Calculated properties

Task: estimate the r²SCAN+rVV10 result for a top Zn atom (originally bonded to 3 O) carrying 2 Cl and 1 CO (the surface has 2 H on its O atoms) on ZnO(10-10) (wurtzite, P6_3mc, bare surface) (1.34 nm² cell) (remark: a state may be metastable).
Answer: q_Bader(Zn) 1.27 e, total Bader charge on the ligands -1.24 e, displacement of the Zn atom away from the surface 1.79 Å, shortest bond length between the Zn atom and the surface 2.02 Å and remaining surface coordination of the Zn atom, ligands excluded 2